DFT results

Compound  Symmetry  System  Functional  Result  lab value
NH4(Cl2)(HCl)Cl  Cm  -  optB86b-vdW  theoretical band gap 2.64 eV  -
TiReTc  P3m1  -  DFT (r2SCAN)  net magnetic moment 0.00 μB per atom  -
HfGeTe4  Cmc21  temperature: 600, bands: hse06, carriers: holes, doping: 19  derived from strained cells' stresses (r2SCAN+rVV10)  speed of longitudinal sound 2.8 km/s  -
KPO2Br2  C2/c  -  hybrid DFT (HSE06)  theoretical band gap 4.92 eV  -
ScInPb2  P4/mmm  -  r2SCAN+rVV10  volume 25.3 Å³ per atom  -
PbTe2  I4/mcm  -  r2SCAN+rVV10  theoretical band gap 0.00 eV  -
TlBr  P63/mmc  -  r2SCAN+rVV10  formation energy -0.92 eV per atom  TlBr (Pm-3m): formation enthalpy -172 kJ/mol (298 K)
hexagonal EuCl3  -  -  r2SCAN+rVV10  formation energy -2.37 eV per atom  formation enthalpy -936 kJ/mol (298 K)
CdS  P3m1  -  HSE06+D3  energy above competing phases 62 meV/atom  -
ThBeB  P-6m2  -  linear response in PBEsol  electron-phonon coupling λ 0.78  -
ZrSiSe  P4/nmm  -  r2SCAN, from the optical spectrum  plasma energy of the free electrons 2.24 eV  -
wurtzite ZnTe  P63mc  -  r2SCAN+rVV10 with independent particles and r2SCAN+rVV10's gap  electronic permittivity by independent particles 7.94; spread of the onset of absorption between polarisations 0.11 eV  ZnTe (cubic, F-43m): electronic permittivity 7.3 (300 K)
monoclinic Sm2SiO4Te  -  -  DFT (r2SCAN)  lattice thermal conductivity in its best direction at 300 K by the Boltzmann equation in r2SCAN 2.39 W/(m K); free path beyond which half of the heat is carried at 300 K by the Boltzmann equation in r2SCAN 32.5 nm; mean lattice thermal conductivity with one isotope of each element at 300 K by the Boltzmann equation in r2SCAN 1.99 W/(m K); share of the heat-carrying phonons' scattering that is by four-phonon collisions at 300 K by the Boltzmann equation in r2SCAN 9 %  -
Li4CaBi2  R-3m  temperature: 600, doping: 20  r2SCAN with spin-orbit coupling  conductivity mass with 10²⁰ electrons per cm³ at 600 K 0.41 mₑ; peak power factor with electrons at 600 K for 10 fs 40.1 μW/(cm K²); peak power factor with electrons at 600 K for 10 fs along the best axis 60.5 μW/(cm K²); conductivity mass with 10²⁰ holes per cm³ at 600 K 0.38 mₑ; peak power factor with holes at 600 K for 10 fs 12.0 μW/(cm K²); peak power factor with holes at 600 K for 10 fs along the best axis 12.7 μW/(cm K²)  -
NaAlSiO4  P63  no spin  DFT (r2SCAN)  formation energy -2.93 eV per atom  NaAlSiO4 (nepheline, P63): formation enthalpy -490.9 kcal/mol, or -3.041 eV/atom (298 K)
CaCu3Zn2  Cccm  -  DFT (r2SCAN)  width of the hyperbolic range of photon energy 0.00 eV; chroma C* 13; lightness L* 90; redness a* 1; yellowness b* 13; least plasma energy over polarisations 6.02 eV  -